First-principles data

Q: What does PBEsol give for NH4LiCl2 (Pna21)?
A: The density ρ is 1.31 g/cm3.

Task: estimate the a learned potential, on a structure that the potential relaxed and DFT didn't result for KHgSnF6 (P-1, #2).
Answer: volume of the MLFF-optimized structure without DFT optimization 16.34 Å³/atom, ΔE_f with both energy and relaxation from an ML potential instead of DFT -2.497 eV atom⁻¹ and machine-learned force field energy above the hull of competing phases (MLFF-optimised geometry, not optimised by DFT) 22 meV per atom

Q: What does r2SCAN+rVV10 give for Cs3TlBr4 (Pmmm, #47)?
A: The density ρ is 5.22 g/cm3 and the cohesive energy is 3.10 eV atom⁻¹.

Task: estimate the r2SCAN, of the electrons alone, at long wavelengths result for chalcopyrite zinc germanium phosphide (I-42d, #122).
Answer: n_max − n_min 0.038 and n 3.244
Measurements on it find a size of the birefringence of 0.04 (chalcopyrite, approximate) and a refractive index of 3.09 (chalcopyrite).